Calculated properties

We ran r2SCAN+rVV10 on the reaction MoO2Cl2 → MoO2Cl* + Cl* on Ge(100)-2×1:H, with a single H on every dimer atom (surface cell area 1.28 nm²) and found that its d_TS(Mo–Ge) of the bond formed in the reaction is 2.83 Å, its d_TS(Cl–Ge) of the bond formed in the reaction is 2.48 Å, its d_TS(Mo–Cl) of the bond cleaved in the reaction is 2.56 Å and its lower bound on ν_imag of the transition state is 137 cm^-1.